According to DFT (r2SCAN), Ba4ZrO6 (R-3c) has a number of electrons in occupied 5p states per Ba atom of 5.9, a barium 5p band centre (filled states only, valence band top at zero) of -10.92 eV, a number of electrons in occupied 4d states per Zr atom of 1.9, a zirconium 4d band centre (filled states only, valence band top at zero) of -2.22 eV, a number of electrons in occupied 2p states per O atom of 5.3 and an oxygen 2p band centre (filled states only, valence band top at zero) of -1.26 eV.
According to r²SCAN+rVV10, monoclinic carbon tetrachloride (P2_1/c) has a formation energy from the elements of -0.3 eV per atom.
At the DFT (r2SCAN) level, cubic Rh7Ti4Ge6 (Im-3m) shows a shear modulus of 88.6 GPa, a Young modulus of 231 GPa, a transverse contraction ratio of 0.30, a calculated density of 8.84 g cm⁻³, a modulus of hydrostatic compression of 193 GPa and an elastic anisotropy index Aᵁ of 0.00.
According to DFT (r2SCAN), tetragonal Ni3FeCa2Ge4 (P-4m2) has a plasma frequency of 2.85 eV, a r.m.s. Fermi speed of 3.30 ×10⁵ m/s, a bulk resistivity × electron mean free path of 22.0 ×10⁻¹⁶ Ω m², a minimum plasma frequency of 1.66 eV, an ωp,max of 3.29 eV and a resistivity × MFP along the best axis of 17.0 ×10⁻¹⁶ Ω m².
According to r²SCAN+U, monoclinic VTaO4 (C2/m) has a net spin moment of 0.0 μ_B/atom.
According to DFT (r2SCAN), tetragonal Sn2InLa2 (P4/mbm) has a resistivity–mean free path product along the worst axis of 30.0 ×10⁻¹⁶ Ω m².
At the DFT (r2SCAN) level, orthorhombic Sn4PdRhCa2 (Amm2) shows a volume-normalized absorption cross section of a small nanosphere in water (400–700 nm) of 17 μm²/μm³ and a volume-normalized absorption cross section of a small nanosphere in water (700–1350 nm) of 7.8 μm²/μm³.
At the DFT (r2SCAN) level, tetragonal Al2NbZr2 (P4/mbm) shows a net spin moment of 0.0 μ_B/atom.
According to r²SCAN+rVV10, orthorhombic NaFr3Cl4 (Amm2) has a volume per atom of 37 Å^3/atom.
According to DFT (r2SCAN), triclinic Mo2Ta5 (P-1) has a spectral reflectance R(λ) at 450 nm of 52 %, a spectral reflectance R(λ) at 550 nm of 55 %, a spectral reflectance R(λ) at 633 nm of 56 % and a spectral reflectance R(λ) at 650 nm of 57 %.
According to DFT (r2SCAN), rhombohedral PuPm3Na4S8 (R-3m) has a Pu–S nearest-neighbor distance of 2.81 Å, a Pm–S nearest-neighbor distance of 2.83 Å and a Na–S nearest-neighbor distance of 2.94 Å.
According to DFT (r2SCAN), Nb5Cu4Ge4 (I4/m) has an elastic constant C11 of 274 GPa, an elastic constant C12 of 143 GPa, an elastic constant C13 of 130 GPa, an elastic constant C33 of 278 GPa, an elastic constant C44 of 114 GPa and an elastic constant C66 of 89.2 GPa.
According to DFT (r2SCAN), orthorhombic InSc2Si (Amm2) has a CIELAB lightness of 74, a colour parameter a* of -3, a CIELAB b* (+ yellow, − blue) of 5 and a C* (CIELAB color) of 5.
According to r²SCAN+U, PbFePuO6 (P-31c) has a formation energy from the elements of -1.9 eV per atom.
According to r²SCAN+U, orthorhombic CrCa2O4 (Pna2_1) has a formation energy from the elements of -2.8 eV per atom.
According to DFT (r2SCAN), orthorhombic ZnPtMg3 (Pmmn) has an ε′(633 nm) of -18 and an imaginary dielectric function ε2(633 nm) of 14.